DFT results

When Hg3SnPb2As3Sb3 in Cm is calculated with optB88-vdW (remark: doubtful: it includes the strain energy of another functional's geometry), the heat of formation is 0.07 eV/atom.

When ZrTaSnS₆ (zirconium tantalum tin sulfide) in Cm is calculated with HSE06+D3(BJ) (remark: doubtful: it includes the strain energy of another functional's geometry), the heat of formation is -1.15 eV/atom.

When the V-Fe-Co compound VFeCo₆ in P6̄m2 is calculated with DFT-r2SCAN (remark: doubtful), the heat of formation is 0.02 eV/atom.

We ran DFT-PBEsol on Ga₄SnSb₂Te in Cm and found that its heat of formation is -0.09 eV/atom.

When the Ti-Ga-Sn compound Ti₆GaSn in Pmm2 is calculated with vdW-DF-C09 (remark: doubtful: it includes the strain energy of another functional's geometry), the heat of formation is -0.31 eV/atom.

When ordered Cd₀.₅Zn₀.₅Se₀.₅Te₀.₅ in R3m is calculated with DFT-HSE06, the heat of formation is -0.63 eV/atom.

We ran DFT-r2SCAN on Cs2AuIrCl6 in Fm-3m and found that its heat of formation is -1.21 eV/atom.

We ran DFT (LDA) on SnVS₃Se in Pm (remark: doubtful: it includes the strain energy of another functional's geometry) and found that its heat of formation is -0.59 eV/atom.

When Cs₂S₅ (cesium sulfide) in C2/m is calculated with PET-OMAD-S (machine-learned potential), the heat of formation is -0.63 eV/atom.

When the Ru-Ni-Cu compound Ru₂NiCu₅ in P3m1 is calculated with DFT-HSE06 (remark: doubtful: it includes the strain energy of another functional's geometry), the heat of formation is 0.20 eV/atom.

When RbBeAs (rubidium beryllium arsenide) in P6₃/mmc is calculated with mBEEF, the heat of formation is -0.47 eV/atom.

When Ce₂IrGe (cerium iridium germanide) in P2₁/m is calculated with MACE-MPA-0 (machine-learned potential), the heat of formation is -0.77 eV/atom.